PdS2 on WSe2; r2SCAN+rVV10; interlayer binding energy: 16.5 meV Å⁻²; separation between the two sheets: 3.30 angstrom; interfacial dipole shift: 0.00968 eV
MgSiAs2(001)/t-HfO2(001) heterostructure; r2SCAN+rVV10 with HSE06 band edges; VBM of MgSiAs2 relative to HfO2: 4.02 eV; CBM of MgSiAs2 relative to HfO2: -0.528 eV
AuAl2/AlGaSb2(001); DFT (r2SCAN); specific interfacial energy: 0.802 J m⁻²
TiN(100) grown on GdTaO4(010); r2SCAN+rVV10; minimum atom–atom distance between film and substrate: 2.16 angstrom; interface dipole (ID): -0.502 eV
In(101) grown on YPt3(100), lattice match 4; r2SCAN+rVV10; interface separation energy: 3.35 J m⁻²; minimum atom–atom distance between film and substrate: 2.67 angstrom; contact potential Vc: -1.44 eV
MgO(100)/La4O4Se3(100) heterostructure; r2SCAN+rVV10 with HSE06 band edges; VBM of MgO relative to La4O4Se3: -1.62 eV; CBM of MgO relative to La4O4Se3: 2.84 eV
Zr5Te4(110) grown on body-centered cubic W(100), lattice match 4; r2SCAN+rVV10; interface separation energy: 2.61 J m⁻²; minimum atom–atom distance between film and substrate: 2.73 angstrom; contact potential Vc: -0.730 eV
Ni3Si(110) grown on Ac(110); r2SCAN+rVV10; interface separation energy: 3.41 J m⁻²; minimum atom–atom distance between film and substrate: 2.64 angstrom; contact potential Vc: 1.64 eV
PdCoO2(01-15) grown on Mg2Sn(111); r2SCAN+rVV10 (remark: this method failed a lab check: work of separation); interface separation energy: 2.66 J m⁻²
Bi(01-15) contact on BaHCl(001); r2SCAN+rVV10 with HSE06 band edges (remark: this method failed a lab check: a barrier's change between two metals on one substrate); n-type SBH: 2.02 eV; p-type SBH: 2.41 eV
Ca2Pt3O8(0001) grown on SnS2(0001); r2SCAN+rVV10; interface separation energy: 0.450 J m⁻²; minimum atom–atom distance between film and substrate: 3.11 angstrom; interface dipole (ID): -1.62 eV
Lu2O3(100)/TaON(100) heterostructure; r2SCAN+rVV10 with HSE06 band edges; VBM of Lu2O3 relative to TaON: -0.158 eV; CBM of Lu2O3 relative to TaON: 2.48 eV